First-principles data

The reaction O-Ga(NMe2)2* + H2O → O-Ga(NMe2)(OH)* + HNMe2 (co-reactant's ligand exchange; following O-H* + Ga(NMe2)3 → O-Ga(NMe2)2* + HNMe2; the grafted Ga is bonded to two O of the surface) on hydroxylated cubic bixbyite In2O3(111) with 3.4 bridging OH groups per nm² (in-plane supercell area 1.78 nm²) was studied in r2SCAN+rVV10, where its H-N distance at the transition state (a bond that the reaction forms) equals 1.29 Å, its Ga-O distance at the transition state (a bond that the reaction forms) equals 2.15 Å, its O-H distance at the transition state (a bond that the reaction breaks) equals 1.22 Å, its Ga-N distance at the transition state (a bond that the reaction breaks) equals 2.01 Å and its lower bound on the transition state's imaginary frequency equals 911 cm-1.
The reaction Si-H* + Ni(iPr-amd)2 → Si-Ni(iPr-amd)* + HiPr-amd (ligand exchange on a hydrogen-ended surface; iPr-amd = N,N'-diisopropylacetamidinato) on Si(100)-(2×1):H, one H per surface dimer atom (in-plane supercell area 1.18 nm²) was studied in r2SCAN+rVV10 (remark: crowded by its periodic images), where its H-N distance at the transition state (a bond that the reaction forms) equals 1.69 Å, its Ni-Si distance at the transition state (a bond that the reaction forms) equals 2.80 Å, its Si-H distance at the transition state (a bond that the reaction breaks) equals 1.63 Å, its Ni-N distance at the transition state (a bond that the reaction breaks, shorter of two) equals 1.96 Å, its Ni-N distance at the transition state (a bond that the reaction breaks, longer of two) equals 2.89 Å and its lower bound on the transition state's imaginary frequency equals 460 cm-1.